Q: What does PBEsol give for CuLuOTe (P4/nmm)?
A: The C33 is 118.4 GPa, the C44 is 26.64 GPa, the VRH Poisson's ratio is 0.312, the polycrystalline P-wave velocity is 3.884 km/s, the isotropic aggregate V$_{S}$ is 2.029 km/s and the Θ$_{D}$ (elastic) is 260.7 K.

Task: estimate the vdW-DF2 result for AuClO$_{2}$Sr$_{2}$ (R$\bar{3}$m).
Answer: C33 78.94 GPa, C44 12.71 GPa, VRH Poisson's ratio 0.348, polycrystalline P-wave velocity 3.756 km/s, isotropic aggregate V$_{S}$ 1.816 km/s and Θ$_{D}$ (elastic) 211.5 K

Task: estimate the PBEsol result for C$_{4}$N$_{2}$Ta$_{3}$Ti$_{3}$ (P4mm).
Answer: C33 696.3 GPa, C44 170.3 GPa, VRH Poisson's ratio 0.228, polycrystalline P-wave velocity 7.608 km/s, isotropic aggregate V$_{S}$ 4.517 km/s and Θ$_{D}$ (elastic) 684.7 K

Task: estimate the PBEsol result for In$_{2}$La$_{3}$Zn (P4/mmm).
Answer: C33 66.24 GPa, C44 39.63 GPa, VRH Poisson's ratio 0.306, polycrystalline P-wave velocity 3.431 km/s, isotropic aggregate V$_{S}$ 1.812 km/s and Θ$_{D}$ (elastic) 198.7 K

Task: estimate the PBEsol result for CsKO$_{4}$Os (I$\bar{4}$).
Answer: C33 20.01 GPa, C44 2.54 GPa, VRH Poisson's ratio 0.383, polycrystalline P-wave velocity 2.294 km/s, isotropic aggregate V$_{S}$ 0.999 km/s and Θ$_{D}$ (elastic) 114.6 K

Q: What does PBEsol give for Sr2SbBr (I41/amd)?
A: The C33 is 41.01 GPa, the C44 is 12.01 GPa, the VRH Poisson's ratio is 0.238, the polycrystalline P-wave velocity is 3.372 km/s, the isotropic aggregate V$_{S}$ is 1.976 km/s and the Θ$_{D}$ (elastic) is 199.5 K.

Task: estimate the PBEsol result for Mo$_{4}$Ta$_{3}$ (R$\bar{3}$m).
Answer: C33 352.9 GPa, C44 126.7 GPa, VRH Poisson's ratio 0.313, polycrystalline P-wave velocity 5.394 km/s, isotropic aggregate V$_{S}$ 2.813 km/s and Θ$_{D}$ (elastic) 370.3 K

Q: What does PBEsol give for AgC$_{2}$GaV$_{4}$ (P$\bar{6}$m2)?
A: The C33 is 315.1 GPa, the C44 is 81.37 GPa, the VRH Poisson's ratio is 0.262, the polycrystalline P-wave velocity is 6.747 km/s, the isotropic aggregate V$_{S}$ is 3.831 km/s and the Θ$_{D}$ (elastic) is 555.6 K.

Q: What does PBEsol give for Ge$_{2}$LaPt$_{2}$Ti (P$\bar{3}$m1)?
A: The C33 is 170.6 GPa, the C44 is 44.75 GPa, the direction-averaged Drude plasma frequency is 3.406 eV, the in-plane Drude plasma frequency is 3.241 eV, the unscreened plasma frequency along c is 3.715 eV and the orientationally averaged ρλ figure of merit is 19.13 10⁻¹⁶ Ω m².

Task: estimate the PBEsol result for La2PtAl3 (R-3m).
Answer: C33 142.4 GPa, C44 47.00 GPa, direction-averaged Drude plasma frequency 4.098 eV, in-plane Drude plasma frequency 3.909 eV, unscreened plasma frequency along c 4.452 eV and orientationally averaged ρλ figure of merit 16.18 10⁻¹⁶ Ω m²

Q: What does r²SCAN give for ordered Mg$_{0.4}$Cd$_{0.6}$S (I$\bar{4}$m2)?
A: The C33 is 72.18 GPa, the C44 is 27.84 GPa, the VRH Poisson's ratio is 0.362, the polycrystalline P-wave velocity is 4.784 km/s, the isotropic aggregate V$_{S}$ is 2.227 km/s and the Θ$_{D}$ (elastic) is 258.0 K.

Task: estimate the HSE06 result for AgBa$_{4}$Zn (P4/mmm).
Answer: C33 27.60 GPa, C44 7.87 GPa, VRH Poisson's ratio 0.228, polycrystalline P-wave velocity 2.499 km/s, isotropic aggregate V$_{S}$ 1.484 km/s and Θ$_{D}$ (elastic) 137.7 K

Q: What does HSE06 give for Ni2AgIn (P4/mmm)?
A: The C33 is 168.5 GPa, the C44 is 88.45 GPa, the VRH Poisson's ratio is 0.317, the polycrystalline P-wave velocity is 4.633 km/s, the isotropic aggregate V$_{S}$ is 2.399 km/s and the Θ$_{D}$ (elastic) is 328.5 K.

Q: What does PBEsol give for Ta$_{6}$TiV (P4/mmm)?
A: The C33 is 255.7 GPa, the C44 is 53.43 GPa, the VRH Poisson's ratio is 0.372, the polycrystalline P-wave velocity is 4.246 km/s, the isotropic aggregate V$_{S}$ is 1.914 km/s and the Θ$_{D}$ (elastic) is 250.1 K.

Q: What does PBEsol give for C$_{3}$Nb$_{2}$TaW$_{3}$ (P3m1)?
A: The C33 is 523.9 GPa, the C44 is 147.8 GPa, the VRH Poisson's ratio is 0.260, the polycrystalline P-wave velocity is 6.114 km/s, the isotropic aggregate V$_{S}$ is 3.484 km/s and the Θ$_{D}$ (elastic) is 490.4 K.

Task: estimate the PBEsol result for WMoAl10 (P312).
Answer: C33 292.9 GPa, C44 110.0 GPa, VRH Poisson's ratio 0.186, polycrystalline P-wave velocity 7.305 km/s, isotropic aggregate V$_{S}$ 4.539 km/s and Θ$_{D}$ (elastic) 602.0 K